Simulation summary

According to M08-SO, trigonal Nb2SrBa3O9 [No. 164] (-1.2% biaxial strain in the (0001) plane) has a calculated band gap of 7.46 eV.